Calculated properties

RPBE//rev-vdW-DF2 gives the reaction Pt(CH3)3Cp(g) + 8 NH3(g) → Pt(s) + 8 HCN(g) + 15 H2(g) (remark: this method missed its lab check, putting depositions too far uphill) a reaction energy from total electronic energies of 15.52 eV, a Δ<sub>r</sub>G at 200 °C, p<sub>i</sub> = 1 bar for every gas of 3.62 eV, a Δ<sub>r</sub>G at 300 °C, p<sub>i</sub> = 1 bar for every gas of 1.82 eV and a Δ<sub>r</sub>G at 400 °C, p<sub>i</sub> = 1 bar for every gas of 0.00 eV. r2SCAN+rVV10//rev-vdW-DF2 predicts that the reaction Ni(iPr-amd)2(g) + Si2H6(g) → NiSi2(s) + 6 C2H2(g) + 4 HCN(g) + 12 H2(g) (iPr-amd: N,N'-diisopropylacetamidinate) (remark: this method missed its lab check, putting depositions too far uphill) has a reaction energy from total electronic energies of 25.40 eV, a Δ<sub>r</sub>G at 200 °C, p<sub>i</sub> = 1 bar for every gas of 8.90 eV, a Δ<sub>r</sub>G at 300 °C, p<sub>i</sub> = 1 bar for every gas of 6.08 eV and a Δ<sub>r</sub>G at 400 °C, p<sub>i</sub> = 1 bar for every gas of 3.24 eV. optB88-vdW//rev-vdW-DF2 gives the reaction NiCp(NO)(g) + 6/5 SiH3Cl(g) → NiSi(s) + 4/5 CpH(g) + 1/5 SiCl2(g) + CO(g) + 4/5 HCl(g) + NH3(g) (remark: this method missed its lab check, putting depositions too far uphill) a reaction energy from total electronic energies of -1.86 eV, a Δ<sub>r</sub>G at 200 °C, p<sub>i</sub> = 1 bar for every gas of -2.83 eV, a Δ<sub>r</sub>G at 300 °C, p<sub>i</sub> = 1 bar for every gas of -3.06 eV and a Δ<sub>r</sub>G at 400 °C, p<sub>i</sub> = 1 bar for every gas of -3.29 eV. rev-vdW-DF2 predicts that the reaction Ni(iPr-amd)2(g) + AlH3(N(CH3)3)(g) → NiAl(s) + 2 CH3CH(CH3)NC(CH3)NC(CH3)CH3(g) + N(CH3)3(g) + 5/2 H2(g) (iPr-amd: N,N'-diisopropylacetamidinate) (remark: this method missed its lab check, putting depositions too far uphill) has a reaction energy from total electronic energies of -0.50 eV, a Δ<sub>r</sub>G at 200 °C, p<sub>i</sub> = 1 bar for every gas of -3.42 eV, a Δ<sub>r</sub>G at 300 °C, p<sub>i</sub> = 1 bar for every gas of -3.95 eV and a Δ<sub>r</sub>G at 400 °C, p<sub>i</sub> = 1 bar for every gas of -4.47 eV. RPBE//rev-vdW-DF2 predicts that the reaction WF6(g) + 3/4 Si2H6(g) → W(s) + 3/2 SiF4(g) + 9/4 H2(g) (remark: this method missed its lab check, putting depositions too far uphill) has a reaction energy from total electronic energies of -4.55 eV, a Δ<sub>r</sub>G at 200 °C, p<sub>i</sub> = 1 bar for every gas of -5.60 eV, a Δ<sub>r</sub>G at 300 °C, p<sub>i</sub> = 1 bar for every gas of -5.80 eV and a Δ<sub>r</sub>G at 400 °C, p<sub>i</sub> = 1 bar for every gas of -6.00 eV. rev-vdW-DF2 gives the reaction Sc(Me-amd)3(g) + 1/3 Si3H8(g) → ScSi(s) + 3 C2H4(g) + 6 HCN(g) + 35/6 H2(g) (Me-amd: N,N'-dimethylacetamidinate) (remark: this method missed its lab check, putting depositions too far uphill) a reaction energy from total electronic energies of 14.39 eV, a Δ<sub>r</sub>G at 200 °C, p<sub>i</sub> = 1 bar for every gas of 3.63 eV, a Δ<sub>r</sub>G at 300 °C, p<sub>i</sub> = 1 bar for every gas of 1.74 eV and a Δ<sub>r</sub>G at 400 °C, p<sub>i</sub> = 1 bar for every gas of -0.14 eV. r2SCAN+rVV10//rev-vdW-DF2 gives the reaction Ti(N(CH3)2)4(g) + 1/3 Si3H8(g) → TiSi(s) + 4 CH3NCH2(g) + 10/3 H2(g) (remark: this method missed its lab check, putting depositions too far uphill) a reaction energy from total electronic energies of 5.39 eV, a Δ<sub>r</sub>G at 200 °C, p<sub>i</sub> = 1 bar for every gas of 0.87 eV, a Δ<sub>r</sub>G at 300 °C, p<sub>i</sub> = 1 bar for every gas of 0.08 eV and a Δ<sub>r</sub>G at 400 °C, p<sub>i</sub> = 1 bar for every gas of -0.71 eV. rev-vdW-DF2 predicts that the reaction 5 MoH2Cp2(g) + 3/2 Si2Cl6(g) + 29/2 H2(g) → Mo5Si3(s) + 5 CpH(g) + 25/2 C2H4(g) + 9 HCl(g) (remark: this method missed its lab check, putting depositions too far uphill) has a reaction energy from total electronic energies of 3.94 eV, a Δ<sub>r</sub>G at 200 °C, p<sub>i</sub> = 1 bar for every gas of -0.73 eV, a Δ<sub>r</sub>G at 300 °C, p<sub>i</sub> = 1 bar for every gas of -2.07 eV and a Δ<sub>r</sub>G at 400 °C, p<sub>i</sub> = 1 bar for every gas of -3.33 eV. RPBE//rev-vdW-DF2 predicts that the reaction of Rh(CH<sub>2</sub>CHCH<sub>2</sub>)<sub>3</sub>(g) with 3/4 (CH<sub>3</sub>)<sub>3</sub>CNH<sub>2</sub>(g) to give Rh(s), 45/16 CH<sub>3</sub>C(CH<sub>2</sub>)CH<sub>3</sub>(g) and 3/4 HCN(g) (remark: this method missed its lab check, putting depositions too far uphill) has a reaction energy from total electronic energies of -1.25 eV, a Δ<sub>r</sub>G at 200 °C, p<sub>i</sub> = 1 bar for every gas of -2.93 eV, a Δ<sub>r</sub>G at 300 °C, p<sub>i</sub> = 1 bar for every gas of -3.25 eV and a Δ<sub>r</sub>G at 400 °C, p<sub>i</sub> = 1 bar for every gas of -3.57 eV. optB88-vdW//rev-vdW-DF2 gives the reaction Ir(hfac)(CO)2(g) + 2 HCOOH(g) → Ir(s) + CF3CHO(g) + 7 CO(g) + 1/2 H2(g) + 3 HF(g) (hfac: hexafluoroacetylacetonate) (remark: this method missed its lab check, putting depositions too far uphill) a reaction energy from total electronic energies of 5.68 eV, a Δ<sub>r</sub>G at 200 °C, p<sub>i</sub> = 1 bar for every gas of -1.33 eV, a Δ<sub>r</sub>G at 300 °C, p<sub>i</sub> = 1 bar for every gas of -2.63 eV and a Δ<sub>r</sub>G at 400 °C, p<sub>i</sub> = 1 bar for every gas of -3.93 eV. rev-vdW-DF2 predicts that the reaction Ru(acac)3(g) + 45/16 Al(CH3)3(g) → Ru(s) + 45/16 Al(acac)(CH3)2(g) + 3/8 CHCCHCO(g) + 9/4 CH4(g) (acac: acetylacetonate) (remark: this method missed its lab check, putting depositions too far uphill) has a reaction energy from total electronic energies of -6.35 eV, a Δ<sub>r</sub>G at 200 °C, p<sub>i</sub> = 1 bar for every gas of -7.12 eV, a Δ<sub>r</sub>G at 300 °C, p<sub>i</sub> = 1 bar for every gas of -7.28 eV and a Δ<sub>r</sub>G at 400 °C, p<sub>i</sub> = 1 bar for every gas of -7.44 eV. rev-vdW-DF2 gives the overall reaction 5 Ti[N(CH<sub>3</sub>)<sub>2</sub>]4(g) + 6 Si<sub>2</sub>Cl<sub>6</sub>(g) → Ti<sub>5</sub>Si<sub>3</sub>(s) + 9 SiCl<sub>4</sub>(g) + 20 CH<sub>3</sub>NCH<sub>2</sub>(g) + 10 H<sub>2</sub>(g) (remark: this method missed its lab check, putting depositions too far uphill) a reaction energy from total electronic energies of 26.36 eV, a Δ<sub>r</sub>G at 200 °C, p<sub>i</sub> = 1 bar for every gas of 4.48 eV, a Δ<sub>r</sub>G at 300 °C, p<sub>i</sub> = 1 bar for every gas of 0.67 eV and a Δ<sub>r</sub>G at 400 °C, p<sub>i</sub> = 1 bar for every gas of -3.15 eV. optB88-vdW//rev-vdW-DF2 gives the reaction Cu(hfac)2(g) + 2 Al(CH3CH(CH2)CH3)3(g) → CuAl2(s) + 3/2 CF3CHCHC(CF3)O(g) + 6 CH3C(CH2)CH3(g) + 5/2 CO(g) + H2(g) + 3 HF(g) (hfac: hexafluoroacetylacetonate) (remark: this method missed its lab check, putting depositions too far uphill) a reaction energy from total electronic energies of 4.66 eV, a Δ<sub>r</sub>G at 200 °C, p<sub>i</sub> = 1 bar for every gas of -4.61 eV, a Δ<sub>r</sub>G at 300 °C, p<sub>i</sub> = 1 bar for every gas of -6.36 eV and a Δ<sub>r</sub>G at 400 °C, p<sub>i</sub> = 1 bar for every gas of -8.10 eV. optB88-vdW//rev-vdW-DF2 predicts that the reaction Mo((CH3)3CN)2(N(CH3)2)2(g) + Si2H6(g) → MoSi2(s) + 2 (CH3)3CNH2(g) + 2 CH3NCH2(g) + 2 H2(g) (remark: this method missed its lab check, putting depositions too far uphill) has a reaction energy from total electronic energies of -0.33 eV, a Δ<sub>r</sub>G at 200 °C, p<sub>i</sub> = 1 bar for every gas of -2.82 eV, a Δ<sub>r</sub>G at 300 °C, p<sub>i</sub> = 1 bar for every gas of -3.33 eV and a Δ<sub>r</sub>G at 400 °C, p<sub>i</sub> = 1 bar for every gas of -3.83 eV. rev-vdW-DF2 gives the reaction Ti(CH3CH(CH3)O)4(g) + 7/2 N2H4(g) → TiN(s) + 4 CH3C(CH3)O(g) + 6 NH3(g) (remark: this method missed its lab check, putting depositions too far uphill) a reaction energy from total electronic energies of -2.39 eV, a Δ<sub>r</sub>G at 200 °C, p<sub>i</sub> = 1 bar for every gas of -7.14 eV, a Δ<sub>r</sub>G at 300 °C, p<sub>i</sub> = 1 bar for every gas of -8.02 eV and a Δ<sub>r</sub>G at 400 °C, p<sub>i</sub> = 1 bar for every gas of -8.89 eV. rev-vdW-DF2 predicts that the reaction CoH(PF<sub>3</sub>)<sub>4</sub>(g) + 2/3 Si<sub>3</sub>H<sub>8</sub>(g) → CoSi<sub>2</sub>(s) + 4 PF<sub>3</sub>(g) + 19/6 H<sub>2</sub>(g) (remark: this method missed its lab check, putting depositions too far uphill) has a reaction energy from total electronic energies of 0.19 eV, a Δ<sub>r</sub>G at 200 °C, p<sub>i</sub> = 1 bar for every gas of -3.68 eV, a Δ<sub>r</sub>G at 300 °C, p<sub>i</sub> = 1 bar for every gas of -4.40 eV and a Δ<sub>r</sub>G at 400 °C, p<sub>i</sub> = 1 bar for every gas of -5.12 eV. r2SCAN+rVV10//rev-vdW-DF2 gives formation of solid TiSi<sub>2</sub> from gaseous Ti(N(CH<sub>3</sub>)<sub>2</sub>)4 and 6 SiH<sub>2</sub>Cl<sub>2</sub> with 4 SiHCl<sub>3</sub>, 4 CH<sub>3</sub>NCH<sub>2</sub> and 6 H<sub>2</sub> as gaseous by-products (remark: this method missed its lab check, putting depositions too far uphill) a reaction energy from total electronic energies of 5.08 eV, a Δ<sub>r</sub>G at 200 °C, p<sub>i</sub> = 1 bar for every gas of 0.21 eV, a Δ<sub>r</sub>G at 300 °C, p<sub>i</sub> = 1 bar for every gas of -0.64 eV and a Δ<sub>r</sub>G at 400 °C, p<sub>i</sub> = 1 bar for every gas of -1.50 eV. r2SCAN+rVV10//rev-vdW-DF2 gives the reaction Al(CH3CH(CH2)CH3)3(g) + Ru(dmbd)(CO)3(g) → RuAl(s) + dmbd(g) + 3 CH3C(CH2)CH3(g) + 3 CO(g) + 3/2 H2(g) (dmbd: 2,3-dimethylbutadiene) (remark: this method missed its lab check, putting depositions too far uphill) a reaction energy from total electronic energies of 4.02 eV, a Δ<sub>r</sub>G at 200 °C, p<sub>i</sub> = 1 bar for every gas of -1.15 eV, a Δ<sub>r</sub>G at 300 °C, p<sub>i</sub> = 1 bar for every gas of -2.10 eV and a Δ<sub>r</sub>G at 400 °C, p<sub>i</sub> = 1 bar for every gas of -3.04 eV. optB88-vdW//rev-vdW-DF2 predicts that the reaction Ti(C<sub>6</sub>H<sub>6</sub>)<sub>2</sub>(g) + 9 AlH(CH<sub>3</sub>)<sub>2</sub>(g) → Al<sub>3</sub>Ti(s) + 6 Al(CH<sub>3</sub>)<sub>3</sub>(g) + 2 C<sub>6</sub>H<sub>6</sub>(g) + 9/2 H<sub>2</sub>(g) (remark: this method missed its lab check, putting depositions too far uphill) has a reaction energy from total electronic energies of -5.13 eV, a Δ<sub>r</sub>G at 200 °C, p<sub>i</sub> = 1 bar for every gas of -5.46 eV, a Δ<sub>r</sub>G at 300 °C, p<sub>i</sub> = 1 bar for every gas of -5.58 eV and a Δ<sub>r</sub>G at 400 °C, p<sub>i</sub> = 1 bar for every gas of -5.69 eV. RPBE//rev-vdW-DF2 gives the reaction Co(Me-amd)2(g) + 8/3 O3(g) → Co(s) + 4 CO2(g) + 4 HCN(g) + 7 H2(g) (Me-amd: N,N'-dimethylacetamidinate) (remark: this method missed its lab check, putting depositions too far uphill) a reaction energy from total electronic energies of -14.20 eV, a Δ<sub>r</sub>G at 200 °C, p<sub>i</sub> = 1 bar for every gas of -22.81 eV, a Δ<sub>r</sub>G at 300 °C, p<sub>i</sub> = 1 bar for every gas of -24.28 eV and a Δ<sub>r</sub>G at 400 °C, p<sub>i</sub> = 1 bar for every gas of -25.76 eV. optB88-vdW//rev-vdW-DF2 predicts that the reaction Mo(PhEt)2(g) → Mo(s) + PhEt(g) + cyclo[C(CHCH2)CHCHCHCHCH](g) + H2(g) (PhEt: ethylbenzene) (remark: this method missed its lab check, putting depositions too far uphill) has a reaction energy from total electronic energies of -0.06 eV, a Δ<sub>r</sub>G at 200 °C, p<sub>i</sub> = 1 bar for every gas of -1.90 eV, a Δ<sub>r</sub>G at 300 °C, p<sub>i</sub> = 1 bar for every gas of -2.24 eV and a Δ<sub>r</sub>G at 400 °C, p<sub>i</sub> = 1 bar for every gas of -2.57 eV. optB88-vdW//rev-vdW-DF2 gives the reaction NiCp(NO)(g) + 11 O3(g) → Ni(s) + 5 CO2(g) + 3/2 H2(g) + NO(g) + 11 O2(g) + H2O(g) (remark: this method missed its lab check, putting depositions too far uphill) a reaction energy from total electronic energies of -36.91 eV, a Δ<sub>r</sub>G at 200 °C, p<sub>i</sub> = 1 bar for every gas of -42.01 eV, a Δ<sub>r</sub>G at 300 °C, p<sub>i</sub> = 1 bar for every gas of -43.06 eV and a Δ<sub>r</sub>G at 400 °C, p<sub>i</sub> = 1 bar for every gas of -44.09 eV. r2SCAN+rVV10//rev-vdW-DF2 gives the reaction 1/2 [Cu(iPr-amd)]2(g) + 2 [AlH(CH3)2]2(g) → CuAl(s) + Al(iPr-amd)(CH3)2(g) + 2 Al(CH3)3(g) + 2 H2(g) (iPr-amd: N,N'-diisopropylacetamidinate) (remark: this method missed its lab check, putting depositions too far uphill) a reaction energy from total electronic energies of -1.23 eV, a Δ<sub>r</sub>G at 200 °C, p<sub>i</sub> = 1 bar for every gas of -3.06 eV, a Δ<sub>r</sub>G at 300 °C, p<sub>i</sub> = 1 bar for every gas of -3.41 eV and a Δ<sub>r</sub>G at 400 °C, p<sub>i</sub> = 1 bar for every gas of -3.76 eV. rev-vdW-DF2 predicts that the reaction 9 Ni2Al3(s) + Ni(PF3)4(g) → 4 AlF3(s) + 19 NiAl(s) + 4 AlP(s) (remark: this method missed its lab check, putting depositions too far uphill) has a reaction energy from total electronic energies of -21.88 eV, a Δ<sub>r</sub>G at 200 °C, p<sub>i</sub> = 1 bar for every gas of -20.61 eV, a Δ<sub>r</sub>G at 300 °C, p<sub>i</sub> = 1 bar for every gas of -20.35 eV and a Δ<sub>r</sub>G at 400 °C, p<sub>i</sub> = 1 bar for every gas of -20.09 eV. r2SCAN+rVV10//rev-vdW-DF2 gives the reaction Zr(N(CH3)2)4(g) + 3/2 [Al(N(CH3)2)3]2(g) → ZrAl3(s) + 13 CH3NCH2(g) + 13/2 H2(g) (remark: this method missed its lab check, putting depositions too far uphill) a reaction energy from total electronic energies of 22.48 eV, a Δ<sub>r</sub>G at 200 °C, p<sub>i</sub> = 1 bar for every gas of 7.88 eV, a Δ<sub>r</sub>G at 300 °C, p<sub>i</sub> = 1 bar for every gas of 5.33 eV and a Δ<sub>r</sub>G at 400 °C, p<sub>i</sub> = 1 bar for every gas of 2.77 eV. r2SCAN+rVV10//rev-vdW-DF2 predicts that the reaction 2 Ta(CH3)3Cl2(g) + 13/4 [AlH(CH3)2]2(g) → Ta2Al(s) + 3/2 Al(CH3)3(g) + 4 Al(CH3)2Cl(g) + 13/2 CH4(g) (remark: this method missed its lab check, putting depositions too far uphill) has a reaction energy from total electronic energies of -5.34 eV, a Δ<sub>r</sub>G at 200 °C, p<sub>i</sub> = 1 bar for every gas of -9.18 eV, a Δ<sub>r</sub>G at 300 °C, p<sub>i</sub> = 1 bar for every gas of -10.03 eV and a Δ<sub>r</sub>G at 400 °C, p<sub>i</sub> = 1 bar for every gas of -10.86 eV. RPBE//rev-vdW-DF2 predicts that the reaction MoO2Cl2(g) + 3/2 H2(g) + NH3(g) → MoN(s) + 2 HCl(g) + 2 H2O(g) (remark: this method missed its lab check, putting depositions too far uphill) has a reaction energy from total electronic energies of 1.11 eV, a Δ<sub>r</sub>G at 200 °C, p<sub>i</sub> = 1 bar for every gas of 0.90 eV, a Δ<sub>r</sub>G at 300 °C, p<sub>i</sub> = 1 bar for every gas of 0.84 eV and a Δ<sub>r</sub>G at 400 °C, p<sub>i</sub> = 1 bar for every gas of 0.79 eV. r2SCAN+rVV10//rev-vdW-DF2 gives the reaction Zr(CH3)2Cp2(g) + Si2H6(g) → ZrSi2(s) + CpH(g) + 7/2 C2H4(g) + H2(g) (remark: this method missed its lab check, putting depositions too far uphill) a reaction energy from total electronic energies of 1.24 eV, a Δ<sub>r</sub>G at 200 °C, p<sub>i</sub> = 1 bar for every gas of -0.94 eV, a Δ<sub>r</sub>G at 300 °C, p<sub>i</sub> = 1 bar for every gas of -1.42 eV and a Δ<sub>r</sub>G at 400 °C, p<sub>i</sub> = 1 bar for every gas of -1.88 eV. RPBE//rev-vdW-DF2 gives the reaction 3/2 [RhCl3]2(g) + 7/2 Si2H6(g) → Rh3Si4(s) + 3 SiHCl3(g) + 9 H2(g) (remark: this method missed its lab check, putting depositions too far uphill) a reaction energy from total electronic energies of -16.45 eV, a Δ<sub>r</sub>G at 200 °C, p<sub>i</sub> = 1 bar for every gas of -19.74 eV, a Δ<sub>r</sub>G at 300 °C, p<sub>i</sub> = 1 bar for every gas of -20.34 eV and a Δ<sub>r</sub>G at 400 °C, p<sub>i</sub> = 1 bar for every gas of -20.96 eV. rev-vdW-DF2 gives the reaction Hf(N(CH3)2)3Cp(g) + 1/3 Si3H8(g) → HfSi(s) + 4 C2H4(g) + 3 HCN(g) + 10/3 H2(g) (remark: this method missed its lab check, putting depositions too far uphill) a reaction energy from total electronic energies of 8.08 eV, a Δ<sub>r</sub>G at 200 °C, p<sub>i</sub> = 1 bar for every gas of 0.94 eV, a Δ<sub>r</sub>G at 300 °C, p<sub>i</sub> = 1 bar for every gas of -0.34 eV and a Δ<sub>r</sub>G at 400 °C, p<sub>i</sub> = 1 bar for every gas of -1.63 eV. r2SCAN+rVV10//rev-vdW-DF2 predicts that the reaction 2 NiCp2(g) + 3 AlI3(g) + 13/2 H2(g) → Ni2Al3(s) + 4 CpH(g) + 9 HI(g) (remark: this method missed its lab check, putting depositions too far uphill) has a reaction energy from total electronic energies of 4.29 eV, a Δ<sub>r</sub>G at 200 °C, p<sub>i</sub> = 1 bar for every gas of 3.20 eV, a Δ<sub>r</sub>G at 300 °C, p<sub>i</sub> = 1 bar for every gas of 2.96 eV and a Δ<sub>r</sub>G at 400 °C, p<sub>i</sub> = 1 bar for every gas of 2.73 eV. rev-vdW-DF2 gives the reaction 1/3 [CuI]3(g) + 1/2 H2(g) → Cu(s) + HI(g) (remark: this method missed its lab check, putting depositions too far uphill) a reaction energy from total electronic energies of 0.10 eV, a Δ<sub>r</sub>G at 200 °C, p<sub>i</sub> = 1 bar for every gas of 0.02 eV, a Δ<sub>r</sub>G at 300 °C, p<sub>i</sub> = 1 bar for every gas of 0.01 eV and a Δ<sub>r</sub>G at 400 °C, p<sub>i</sub> = 1 bar for every gas of 0.00 eV.